First-principles data

* TaTiNb4Mo6 (space group Cmmm), 1 + 1 superlattice: LDA density of states N(E) averaged over approximately EF ± 0.4 eV 0.891 states/eV per atom
* HfZrInN (space group P2/m), 1 + 1 superlattice: PBEsol density of states N(E) averaged over approximately EF ± 0.4 eV 0.390 states/eV per atom